First-principles data

formula  space group  case  measured  functional  remark  result
L12 MnPt3  Pm-3m  Si substituting for Pt, 1 in 24  -  GGA-PBEsol  -  spin polarisation of the electronic states near the Fermi level 41.67 %; total spin magnetic moment of the cell 33.85 Bohr magnetons; maximum local spin moment 3.820 Bohr magnetons
Ti3Co2  P4/mmm  -  -  GGA-PBEsol  -  spin polarisation of the electronic states near the Fermi level 8.58 %; maximum local spin moment 0.856 Bohr magnetons
CaMnSb2  P4/nmm  (100) facet, 4.3 Å thick film  -  r²SCAN  not the ground state; doubtful  spin polarisation of the electronic states near the Fermi level -18.10 %
MnPd9Au2  P4/mmm  -  -  WC  doubtful  spin polarisation of the electronic states near the Fermi level 2.61 %
TiRu2IrCo4  C2/m  Fe on the Co site (site 1 of 3), site fraction 1/16  -  r²SCAN  -  spin polarisation of the electronic states near the Fermi level -28.28 %; maximum local spin moment 2.728 Bohr magnetons
FePd5  -  (010) slab, about 11 Å thick, with platinum in place of the outermost palladium  -  r²SCAN  -  spin polarisation of the electronic states near the Fermi level -40.22 %; maximum local spin moment 3.594 Bohr magnetons
SmAgPb  P63mc  -  -  GGA-PBEsol  -  spin polarisation of the electronic states near the Fermi level 85.20 %; maximum local spin moment 5.630 Bohr magnetons
MnIrCoGe  F-43m  Sn on the Ge site, doped with 12.5% tin  -  GGA-PBEsol  doubtful  spin polarisation of the electronic states near the Fermi level 37.86 %
Sr2MnFeO6  P4/mmm  neutral Mn-on-Fe antisite, 40-atom cell  -  r²SCAN  -  spin polarisation of the electronic states near the Fermi level 30.56 %; total spin magnetic moment of the cell 27.01 Bohr magnetons; maximum local spin moment 3.272 Bohr magnetons
CeY3S6  P21/m  (010) facet, 7.8 Å thick film  -  GGA-PBEsol  doubtful: differences from other cells or methods may come from unequal k-meshes, smearings or other settings  spin polarisation of the electronic states near the Fermi level 95.74 %
Heusler FeCo2Ge  Fm-3m  -  -  LDA  doubtful  spin polarisation of the electronic states near the Fermi level -66.31 %
NdRh2Ge2  I4/mmm  -  ordered moment 3.02 μB (for Nd)  GGA-PBEsol  -  spin polarisation of the electronic states near the Fermi level 67.61 %; maximum local spin moment 3.267 Bohr magnetons
CrMn5Fe2  I4/mmm  neutral antisite Fe on the Mn sublattice (next to 4 Fe and 8 Mn), 32 atoms per supercell  -  r²SCAN+rVV10  doubtful  spin polarisation of the electronic states near the Fermi level -37.42 %; total spin magnetic moment of the cell 72.24 Bohr magnetons; maximum local spin moment 3.570 Bohr magnetons
Fr2CuF6  Fm-3m  Cl on the F site, site fraction 1/24  -  GGA-PBEsol  -  spin polarisation of the electronic states near the Fermi level 71.38 %; total spin magnetic moment of the cell 4 Bohr magnetons; maximum local spin moment 0.541 Bohr magnetons
Ti2RhNiSb2  R3m  P on the Sb site (next to 3 Ni, 1 Rh and 6 Ti), site fraction 1/8  -  HISS  -  spin polarisation of the electronic states near the Fermi level 42.66 %; total spin magnetic moment of the cell 4 Bohr magnetons; maximum local spin moment 0.987 Bohr magnetons
MnSe  R-3m  -  -  r²SCAN  not the ground state  spin polarisation of the electronic states near the Fermi level 16.07 %; maximum local spin moment 4.306 Bohr magnetons
EuNiGe3  I4mm  (100) surface, 4.3 Å film  -  HSE  -  spin polarisation of the electronic states near the Fermi level -8.87 %; maximum local spin moment 7.007 Bohr magnetons
CoAu5  P4/mmm  (110) facet, 8.1 Å thick film  -  GGA-PBEsol  doubtful  spin polarisation of the electronic states near the Fermi level -53.09 %
HfCrN  P4/nmm  Ni on the Cr site, site fraction 1/8  -  r²SCAN  doubtful  spin polarisation of the electronic states near the Fermi level -6.20 %; maximum local spin moment 2.267 Bohr magnetons
Ni2SbTe3  P-3m1  Mn on the Ni site (next to 6 Te), site fraction 1/12  -  HSE  -  spin polarisation of the electronic states near the Fermi level 21.67 %; total spin magnetic moment of the cell 6.832 Bohr magnetons; maximum local spin moment 4.403 Bohr magnetons
CoSeBr  Pmmn  -  -  r²SCAN+rVV10  doubtful  spin polarisation of the electronic states near the Fermi level 38.74 %
YbCoNiSi2  F222  -  -  GGA-PBEsol  -  spin polarisation of the electronic states near the Fermi level 0.80 %; maximum local spin moment 0.077 Bohr magnetons; E_mix (ref. YbNi2Si2 and YbCo2Si2, both I4/mmm) 18.31 meV atom⁻¹
Ba3RuCu2O9  P-3m1  neutral Cu vacancy, 30 atoms per supercell  -  WC  doubtful  spin polarisation of the electronic states near the Fermi level 18.43 %; total spin magnetic moment of the cell 1.812 Bohr magnetons
Co  R-3m  (0001) facet, 6.7 Å thick film  -  LDA  doubtful  spin polarisation of the electronic states near the Fermi level -79.09 %
Ba2IrCuO6  Fm-3m  -  -  r²SCAN  -  spin polarisation of the electronic states near the Fermi level -6.32 %; maximum local spin moment 1.284 Bohr magnetons
Co3TeO6  R3  Sr substituting for Co (site 3 of 3), 1 in 12  -  GGA-PBEsol  not the ground state; doubtful  spin polarisation of the electronic states near the Fermi level -76.72 %; total spin magnetic moment of the cell 33.03 Bohr magnetons; maximum local spin moment 2.559 Bohr magnetons
KRuPb2O6  P21/c  (010) surface, 9.4 Å film  -  HSE  doubtful  spin polarisation of the electronic states near the Fermi level 68.70 %
EuGa  C2/m  (001) facet, 10.5 Å thick film  -  GGA-PBEsol  -  spin polarisation of the electronic states near the Fermi level 52.92 %; maximum local spin moment 6.898 Bohr magnetons
MnCu3Al4  P4/mmm  (110) facet, 10.3 Å thick film  -  HISS  -  spin polarisation of the electronic states near the Fermi level -18.23 %; maximum local spin moment 4.227 Bohr magnetons
TaMn2Ge  P4/mmm  Hf substituting for Ta, 1 in 8  -  GGA-PBEsol  doubtful: the average over energy may be far from the value at the Fermi level itself, and can even change the other way  spin polarisation of the electronic states near the Fermi level -51.18 %
gamma′-Ni3Al  Pm-3m  -  -  optB88-vdW  doubtful: the average over energy may be far from the value at the Fermi level itself, and can even change the other way  spin polarisation of the electronic states near the Fermi level -23.52 %
Zr2FeIn  P4/mmm  (110) facet, 4.4 Å thick film  -  HSE  -  spin polarisation of the electronic states near the Fermi level 17.55 %